Computed values

| Formula | Space group | System | Functional | Remark | Result |
|---|---|---|---|---|---|
| Ta$_2$SrO$_6$ | P4/mmm | CB electrons | HSE06 + SOC | - | Seebeck coefficient (1e+18 cm⁻³ doping, 600 K) -558 μV/K; Seebeck coefficient (1e+19 cm⁻³ doping, 600 K) -361 μV/K; Seebeck coefficient (1e+20 cm⁻³ doping, 600 K) -176 μV/K; Seebeck coefficient (1e+21 cm⁻³ doping, 600 K) -46 μV/K |
| CaMgP2Se6 | R3 | electrons | HSE06 + SOC | - | Seebeck coefficient (1e+18 cm⁻³ doping, 600 K) -655 μV/K; Seebeck coefficient (1e+19 cm⁻³ doping, 600 K) -457 μV/K; Seebeck coefficient (1e+20 cm⁻³ doping, 600 K) -259 μV/K; Seebeck coefficient (1e+21 cm⁻³ doping, 600 K) -74 μV/K |
| Cr$_2$BaK$_2$O$_8$ | R$\bar{3}$m | CB electrons | HSE06 + SOC | - | Seebeck coefficient (1e+18 cm⁻³ doping, 600 K) -792 μV/K; Seebeck coefficient (1e+19 cm⁻³ doping, 600 K) -594 μV/K; Seebeck coefficient (1e+20 cm⁻³ doping, 600 K) -396 μV/K; Seebeck coefficient (1e+21 cm⁻³ doping, 600 K) -198 μV/K |
| Tb(HCO$_2$)$_3$ | R3m | CB electrons | r²SCAN + SOC | - | Seebeck coefficient (1e+18 cm⁻³ doping, 600 K) -678 μV/K; Seebeck coefficient (1e+19 cm⁻³ doping, 600 K) -480 μV/K; Seebeck coefficient (1e+20 cm⁻³ doping, 600 K) -286 μV/K; Seebeck coefficient (1e+21 cm⁻³ doping, 600 K) -116 μV/K |
| Sr4ZrTi3O12 | Pmmm | holes | HSE06 + SOC | - | Seebeck coefficient (1e+18 cm⁻³ doping, 600 K) 788 μV/K; Seebeck coefficient (1e+19 cm⁻³ doping, 600 K) 590 μV/K; Seebeck coefficient (1e+20 cm⁻³ doping, 600 K) 392 μV/K; Seebeck coefficient (1e+21 cm⁻³ doping, 600 K) 199 μV/K |
| vendidaite (Al$_2$(SO$_4$)(OH)$_3$Cl·6H$_2$O) | - | CB electrons | HSE06 + SOC | - | Seebeck coefficient (1e+18 cm⁻³ doping, 600 K) -493 μV/K; Seebeck coefficient (1e+19 cm⁻³ doping, 600 K) -298 μV/K; Seebeck coefficient (1e+20 cm⁻³ doping, 600 K) -125 μV/K |
| TbTlS$_2$ | R$\bar{3}$m | CB electrons | r²SCAN + SOC | - | Seebeck coefficient (1e+18 cm⁻³ doping, 600 K) -727 μV/K; Seebeck coefficient (1e+19 cm⁻³ doping, 600 K) -529 μV/K; Seebeck coefficient (1e+20 cm⁻³ doping, 600 K) -332 μV/K; Seebeck coefficient (1e+21 cm⁻³ doping, 600 K) -154 μV/K |
| Sn$_2$ZrO$_6$ | P$\bar{3}$1m | CB electrons | r²SCAN + SOC | - | Seebeck coefficient (1e+18 cm⁻³ doping, 600 K) -487 μV/K; Seebeck coefficient (1e+19 cm⁻³ doping, 600 K) -295 μV/K; Seebeck coefficient (1e+20 cm⁻³ doping, 600 K) -155 μV/K; Seebeck coefficient (1e+21 cm⁻³ doping, 600 K) -125 μV/K |
| PdSeO$_3$ | P2$_1$/m | CB electrons | r²SCAN + SOC | The undoped crystal's own electrons and holes change the coefficient by 10 μV/K or more up to 10¹⁸ per cm³ at 900 K, and the second set's often at heavier doping and lower temperature too. Those values hang on the gap, and on giving electrons and holes the same relaxation time. r2SCAN usually makes a gap too narrow. HSE06 gives these bands a gap of 2.80 eV | Seebeck coefficient (1e+18 cm⁻³ doping, 600 K) -759 μV/K; Seebeck coefficient (1e+19 cm⁻³ doping, 600 K) -561 μV/K; Seebeck coefficient (1e+20 cm⁻³ doping, 600 K) -365 μV/K; Seebeck coefficient (1e+21 cm⁻³ doping, 600 K) -181 μV/K |
| Zr$_4$CaO$_9$ | C2/m | CB electrons | HSE06 + SOC | - | Seebeck coefficient (1e+18 cm⁻³ doping, 600 K) -604 μV/K; Seebeck coefficient (1e+19 cm⁻³ doping, 600 K) -406 μV/K; Seebeck coefficient (1e+20 cm⁻³ doping, 600 K) -210 μV/K; Seebeck coefficient (1e+21 cm⁻³ doping, 600 K) -41 μV/K |
| P2TeSe6 | R3 | holes | HSE06 + SOC | - | Seebeck coefficient (1e+18 cm⁻³ doping, 600 K) 708 μV/K; Seebeck coefficient (1e+19 cm⁻³ doping, 600 K) 510 μV/K; Seebeck coefficient (1e+20 cm⁻³ doping, 600 K) 314 μV/K; Seebeck coefficient (1e+21 cm⁻³ doping, 600 K) 130 μV/K |
| Hf2Pd2InBi | I-42d | holes | HSE06 + SOC | - | Seebeck coefficient (1e+18 cm⁻³ doping, 600 K) 112 μV/K; Seebeck coefficient (1e+19 cm⁻³ doping, 600 K) 429 μV/K; Seebeck coefficient (1e+20 cm⁻³ doping, 600 K) 261 μV/K; Seebeck coefficient (1e+21 cm⁻³ doping, 600 K) 91 μV/K |